First-principles data

We ran r2SCAN meta-GGA on Sc5Ge2Sb2 (Cmce) and found that its mean Sc Bader volume is 12.3 Å³, its mean Ge Bader volume is 29.5 Å³ and its mean Sb Bader volume is 38.8 Å³.